DFT results

We ran r²SCAN+rVV10 on the reaction OH(surface) + HCl(g) → Cl(surface) + H2O(g) on hydroxylated wurtzite-structure ZnO(0001) with 5.6 bridging OH per nm², following replacement of 5.5 OH per nm² with Cl (surface area of 1.08 nm² per cell) (remark: not checked against measurements; the polar slab has an unscreened field) and found that its mean reaction energy between zero coverage and this coverage is -0.93 eV and its average ΔE of reaction over the coverage range from 3.7 per nm² to the present coverage is -0.68 eV.
When the reaction O-H* + HfCl4 → O-HfCl3* + HCl on amorphous Al2O3 with 7.2 OH per nm² (1.11 nm² cell) is calculated with ωB97M-V//r²SCAN+rVV10 (remark: not checked against measurements; one patch of a glass that a learned potential made; other bonds change too; the slab has a lower form), the adsorbed-product state energy with respect to the isolated reactants is -1.92 eV, the overall reaction energy, separated reactants to separated products is -1.66 eV and the gaseous product desorption energy is 0.26 eV.
We ran r²SCAN+rVV10 on the reaction Mo(NtBu)2(NMe2)2 → Mo(NtBu)2(NMe2)* + NMe2* (Mo(NtBu)2(NMe2)2 = bis(tert-butylimido)bis(dimethylamido)molybdenum) on clean Mo(110) (A = 1.54 nm² per cell) (remark: this method missed its lab check on barriers) and found that its activation energy from the adsorbed state is 0.64 eV and its transition-state level, with the zero of energy at the separated reactants is -4.66 eV.
When the gas-phase formation of In(CH3)2Cl and CH4 from In(CH3)3 and HCl by protonolysis is calculated with ωB97M-V//ωB97X-D3(BJ) (remark: this method missed its lab check on activation energies), the activation enthalpy at 298 K relative to the separated reactants on the singlet surface is 10.6 kJ mol⁻¹.
When C atom adsorbed on Rh(111) at a CO precoverage of 9.9 nm⁻² (in-plane cell area 1.01 nm²) is calculated with rev-vdW-DF2, the nearest surface Rh distance from adsorbate C is 1.89 Å.
When solid Rh(hfac)(C2H4)2 (molecular crystal, space group Pnma, Z = 4) is calculated with rev-vdW-DF2 (remark: this method missed its lab check on differences between like compounds; melting and decomposition are ignored; this method overstates metal-organics' vapor pressures, on average over tenfold; this functional's sublimation energies depend on the pseudopotentials), the log₁₀[p_vap(-25 °C)/Pa] is -1.3, the log₁₀[p_vap(25 °C)/Pa] is 1.7, the log₁₀[p_vap(75 °C)/Pa] is 3.8 and the temperature giving 1 Torr saturation vapor pressure over the solid is 307 K.
We ran r²SCAN ΔSCF on HSE06 geometries on a Si atom (bonded to 3 N at 1.63 to 1.85 Å and 1 O at 1.69 Å; 1.6 Å from the defect's centre; 4.0 Å into the amorphous Si2N2O from the interface) at an N dangling bond (backed by two Si) (charge -1; 4.5 Å into the amorphous Si2N2O from the interface) in a stack of Si2N2O on Si(001) (remark: atoms' shifts narrowly missed their lab check; one small model of the interface; the frozen core made Si's shifts 12% too large in test molecules) and found that its XPS binding-energy shift of Si 2p from the same atom's defect-free value is -1.53 eV.
We ran RPBE ΔSCF on r²SCAN+rVV10 geometries on a surface Ti atom (bonded to 5 N, and to N of the adsorbate; 0.1 Å above the adsorbate-free surface's top heavy atom) beside intact adsorbed pyridine on clean TiN(100) (coverage = 0.86/nm2) (remark: its lab check passed, but had no case like this) and found that its ΔEB(Ti 2p3/2) relative to the substrate line is 0.32 eV.